DFT results

TiTaGe<sub>2</sub>Si<sub>2</sub> [C2] was studied in DFT (r2SCAN), where its mean distance between the tantalum site and the 10 closest atoms equals 2.744 Å.

Ta<sub>2</sub>SiGe<sub>3</sub> [C2] was studied in DFT (r2SCAN), where its mean distance between the tantalum site and the 10 closest atoms equals 2.795 Å.